Calculated properties

γ-CuTi-type TiAg was studied in DFT (LDA), where its lowest optical phonon at the zone centre (negative if imaginary) equals 101.0 cm⁻¹.
rhombohedral NbGaBr6 (space group R-3, #148) was studied in optB88-vdW, where its volume equals 31 Å³/atom.